Calculated properties

Formula & Space group & System & Functional & Remark & Result \\
\hline
bare Si0.5Ge0.5(100), with buckled dimers (p(2×2)) & - & surface Si atom (bonded to Si and 2 Ge, and to N of the adsorbate; 0.6 Å below the adsorbate-free surface's top heavy atom) beside intact adsorbed aniline, coverage 0.82 per nm² & PBEsol ΔSCF on r²SCAN+rVV10 geometries & one random arrangement of the alloy & Si 2p3/2 binding energy (referenced to the vacuum level of the adsorbate-free surface, calibrated to one measured line) 104.87 eV; ΔEB(Si 2p3/2) relative to the substrate line 0.58 eV \\
aqueous Si-O hydrolysis of the Si(OH)2-O bond in the ring cluster Si(OH)2O(SiH2O)3 (model of SiO2), NH3-assisted & - & associative pathway, 3 additional explicit waters, etchant concentration 1 mol/L & LC-ωPBE-D3(BJ)/SMD//B3LYP-D4 & this method missed its lab check & relative Gibbs energy of the pre-reactive complex (25 °C, separated reactants as zero) 8.7 kJ/mol; ΔG‡(TS1) vs. separated reactants (Si–O formation + H transfer, 25 °C) 49.7 kJ/mol; free energy of the adduct intermediate relative to the isolated reactants at 25 °C 37.2 kJ/mol; Gibbs free energy of TS2 (Si–O bond cleavage) relative to the separated reactants at 25 °C 61.4 kJ/mol; Gibbs free energy of the product complex relative to the separated reactants at 25 °C 12.3 kJ/mol \\
2H-aluminum nitride & - & substitutional zirconium impurity at the aluminum site paired with a substitutional germanium impurity at the aluminum site, charge -1, spin 1/2, about Cs symmetry, nucleus: Ge with 3 N at 1.98 to 2.00 Å and 1 Zr at 2.60 Å, part of the defect, 2.6 Å from the atom with the most spin & r²SCAN on HSE06 geometries & the isotropic part lacks core polarization & isotropic hyperfine coupling A_iso of the ⁷³Ge nucleus 78.2 MHz; anisotropic ⁷³Ge hyperfine coupling constant b (A∥ = a + 2b) -4.51 MHz \\
tin substituted into the Σ9 (221)[1-10] symmetric tilt grain boundary of fcc gold & - & 76-site bicrystal (narrowest width 5.8 Å, GBs 13 Å apart) with one Sn per 0.51 nm² of GB, stretched normal to the GB plane at 0 K with the lateral cell vectors frozen & r²SCAN & - & mean transverse (lateral) stress at maximum normal stress, positive in tension 9.3 GPa; shear stress on the boundary plane at the peak normal stress 0.1 GPa \\
silicon-I & - & substitutional sulfur atom paired with a substitutional gold atom, charge 0, spin 1/2, about Cs symmetry, nucleus: Si with 4 Si at 2.36 to 2.37 Å, 5.91 Å from the atom with the most spin, mean of 2 alike & HSE06 & the isotropic part lacks core polarization & ²⁹Si principal hyperfine coupling constant (smallest in magnitude) -27.3 MHz; intermediate-magnitude principal value of the ²⁹Si hyperfine tensor -28.2 MHz; silicon-29 hyperfine interaction along the principal axis of strongest coupling -41.1 MHz \\
cubic ScAl & Pm-3m, #221 & vacancy-assisted gallium migration, Al-site substitutional–vacancy pair, vacancy also on the Al site & PBEsol on r²SCAN geometries & the same calculation in r2SCAN missed its lab check; the whole cell distorts, so it may depend on the cell's size; an upper bound & activation energy of diffusion at a fixed vacancy concentration 2.51 eV \\
amorphous mixed oxide of indium, gallium and zinc in the atomic proportions 2:1:2 & - & O atom (bonded to 2 In and 1 Zn; 3.71 Å from the defect) at two interstitial H from a split H2 (charge 0; as one H on metal and a hydroxyl; the metals nearest to either H are Zn at 1.6 Å, In at 2.7 Å, In at 2.8 Å, Zn at 2.8 Å and In at 3.1 Å) & r²SCAN & not checked against measurements; a learned potential made the glass; with the core hole its sign may differ & O 1s XPS binding energy shift (initial-state approximation) referenced to the mean of all O sites in the defect-free film -1.05 eV; initial-state O 1s core-level shift (CLS) from the same atom's binding energy in the pristine structure -0.12 eV \\
initially bare amorphous HfO2, then modified (O replaced by 2 Cl: 5.0 per nm²) & - & recoil ejection of HfCl3 from the surface, kick along the outward normal to the group HfCl3 as a whole, which has 1 Hf-O and 2 Hf-Cl bonds to the surface and whose Hf lies 1.94 Å below the highest atom, 1.19 nm² cell at 0 K & r²SCAN+rVV10 on r²SCAN geometries & not checked against measurements; a learned potential made the glass & unrelaxed removal energy of neutral HfCl3 (all atoms fixed) 7.25 eV \\
baddeleyite (zirconium dioxide) & - & substitutional yttrium impurity at the zirconium site paired with a substitutional fluorine impurity at the oxygen site, charge -1, spin 1/2, on the O site with 3 Zr at a mean 2.09 Å, about C1 symmetry, nucleus: Zr with 7 O at 2.05 to 2.30 Å, 3.31 Å from the atom with the most spin & PBEsol on HSE06 geometries & not checked against measurements & ⁹¹Zr quadrupole coupling constant CQ -20.5 MHz \\
H diffusion along the coincident-site Rh(111)/Si3N4(0001) heterointerface (β-Si3N4) & - & coincidence-site match of 25:3 surface cells, θ = 30°, Si3N4 strain 2%, 2% & RPBE & the same calculation in r2SCAN missed its lab check; an idealized interface & energy of substitutional H relative to the lowest-energy H configuration there 0.91 eV; ΔE(H_i) relative to the most stable H state there 0.00 eV \\
non-crystalline InGaZnO4 & - & reaction Ga-O + NH3 → Ga-NH2 + H-O of one molecule with one Ga-O bond, saddle point for a typical Ga–O bond (1.84 Å), Ga coordinated by 4 O, leaving O coordinated by 2 Ga and 1 Zn, angles to the bond 115° and 122° & r²SCAN+rVV10 & a learned potential made the glass; other bonds change too; the attacked bond doesn't fully break & imaginary-mode wavenumber with the rest of the host held rigid 584 cm⁻¹; Ga(attacked)–O(leaving) distance 1.95 Å; r(Ga_attacked–N_molecule) 2.61 Å; distance between the attacking molecule's nitrogen and the transferring hydrogen 1.48 Å; d(O_leaving–H_transferred) 1.12 Å \\
Pca2_1 Hf0.5Zr0.5O2 (111) slab in vacuum (6 cation layers) & - & polar axis c, Hf and Zr in alternate planes, with 1 × (OH⁻ added on the positive face and H⁺ added on the negative face), doped with 1 Si for Hf per 45 Å² cell, dopants in the outermost cation layer at the polarization's negative face & LDA on r²SCAN+rVV10 geometries & not checked against measurements; includes a lasting rearrangement of the host & Si incorporation energy with uptake of α-cristobalite SiO2 and release of monoclinic HfO2 0.403 eV per Si \\
pristine Ni(111) surface & - & reaction AlMe3 → AlMe2* + Me* (dissociative adsorption), lateral cell area of 0.83 nm² & RPBE//r²SCAN+rVV10 & r2SCAN+rVV10 missed its lab check on barriers; a lower path may exist & activation energy with respect to the adsorbed reactant 0.03 eV; apparent activation energy (TS relative to the separated reactants) -0.06 eV; activation energy for the back reaction 0.35 eV \\
substitutional Al on the W site next to Se vacancy in freestanding 2H-WSe2 monolayer & - & - & dielectric-dependent range-separated hybrid r²SCAN & such values missed their lab check & donor level (0/+) above Ev 0.42 eV; donor level (0/+) below Ec 2.16 eV; defect level ε(+1/0) with respect to the vacuum level -5.35 eV; acceptor level (-/0) above Ev 1.36 eV; acceptor level (-/0) below Ec 1.21 eV; defect level ε(0/-1) with respect to the vacuum level -4.40 eV \\
zircon (ZrSiO4) & - & substitutional ruthenium impurity at the silicon site, chemical potentials referenced to the elemental phases & HSE06 & a hybrid suits this metal reservoir poorly; not checked against measurements & formation energy at the VBM for charge state -2 17.21 eV; formation energy at the VBM for charge state -3 22.57 eV; formation energy at the VBM for charge state -4 28.82 eV \\
reaction Al(EtCp)(CH3)2* → Al(CH3)2* + (EtCp)* on Al/Co-terminated CoAl(110) & - & - & harmonic transition-state theory on r²SCAN+rVV10//rev-vdW-DF2 & the same calculation in rev-vdW-DF2 missed its lab check on barriers; an adsorbate's ring lies on the surface, and has nearly left its metal; the energy of spin polarization is rev-vdW-DF2's; only an estimate, as no saddle converged; the slab's lower magnetic state isn't used & log10(k1/s⁻¹), forward step, T = 200 °C 10.5; log10(k1/s⁻¹), forward step, T = 300 °C 11.1; log10(k1/s⁻¹), forward step, T = 400 °C 11.6 \\